Q: What does r²SCAN+rVV10 give for an m-HfO$_2$ (011) slab in vacuum (P21/c, 3 cation layers) (pristine surface) (remark: not checked against measurements)?
A: The effective coordination number in cation layer 1 (counted from the face with the higher vacuum level) is 5.1, the effective coordination number in cation layer 2 (counted from the face with the higher vacuum level) is 5.7 and the effective coordination number in cation layer 3 (counted from the face with the higher vacuum level) is 4.6.

Task: estimate the r²SCAN+rVV10 result for an unsupported (100) nanosheet comprising 6 cationic layers of antipolar Pbca-ZrO$_2$ (orientation referred to a 10.1 Å × 5.3 Å × 5.1 Å cell, in-plane strain ε$_{xx}$ = ε$_{yy}$ = -3%, uncovered faces) (remark: not checked against measurements).
Answer: effective coordination number in cation layer 1 (counted from the surface, mean of both faces) 5.0, effective coordination number in cation layer 2 (counted from the surface, mean of both faces) 5.9 and effective coordination number in cation layer 3 (counted from the surface, mean of both faces) 6.9